| Formula | Space group | Theory | Highest hole effective mass in any crystal direction [m₀] | Vertical energy spacing from the valence band edge to the next band below [eV] | Smallest splitting between the lowest and next conduction bands near the conduction band minimum [eV] | Closest approach in energy of the top valence band to the next lower band around the VBM [eV] | Splitting between the spin-up and spin-down conduction band minima [eV] | Magnitude of the exchange splitting of the valence band edge [eV] |
|---|---|---|---|---|---|---|---|---|
| CdP₄Sr₂Zn₃ | Pm | r2SCAN | 0.77 | 0.03 | 0.21 | 0.00 | 0.00 | 0.00 |